Calculated properties

thermal ALD of Ir on Ir(111) from Ir(MeCp)(chd), then N2O, doses: 10 Pa for 2 s then 100 Pa for 10 s, with 5 s purges, chd: 1,3-cyclohexadiene by a mean-field microkinetic model on r²SCAN+rVV10//rev-vdW-DF2 (worse than guessing on published processes) (remark: this model missed its lab check; the model has no sink for the precursor's carbon, so any that stays limits growth; no growth of Ir, with solid C favoured; that may be false, as this functional puts deposition too far uphill; not yet steady) -> net Ir GPC at 100 °C 0.0057 atoms/nm², net Ir GPC at 200 °C 0.029 atoms/nm²